With r²SCAN, we obtain for Ti4GaC3 [P63/mmc] a bulk modulus of 187 GPa.
With r2SCAN+rVV10, we obtain for the Cmcm CaTi₂O₄(001)/Fm-3m Cu(111) interface, fit 2 an ideal work of separation (W_sep) of 1.82 J/m^2, a shortest distance across the interface of 2.80 Å and a work function of CaTi₂O₄ minus that of Cu of -2.09 eV.